First-principles data

* olivine-type CaMnGeO4: PBE+U magnetic moment 0.00 μB/atom
* monoclinic Ga4PAs2Sb in Pm, monoclinic, -1.2% biaxial strain in the (001) plane: PBE lattice parameter a 5.729 Å, cell parameter along the b axis 4.052 Å, lattice constant c 8.270 Å, density 5.029 g/cm^3, avg. NN distance rNN 2.456 Å, min. As–1NN distance 2.459 Å
* HfZrTaN3 in P3m1: r2SCAN DOS within ~0.4 eV of EF 0.347 states/eV per atom
* tetragonal potassium niobate, -2.25% uniaxial strain along [110], other dimensions held: LDA (remark: doubtful) direction-averaged hole mass mh (harmonic mean) 1.447 mₑ
* AlB2-type niobium diboride: PBE incompressibility 288 GPa
* hexagonal Cr2SbTe in P-6m2, hexagonal, +2.4% biaxial strain in the (0001) plane: LDA computed band-gap energy 0.00 eV
* zirconium disulfide (ZrS2), two-dimensional structure: PBEsol ionization potential 6.37 eV
* monoclinic Ga3ScO6 in Cm, monoclinic, -1.2% biaxial strain in the (001) plane: PBEsol longest Ga–neighbour distance in the first coordination sphere 2.084 Å, lattice strain Δd/d0 of the (001) planes 0.824 %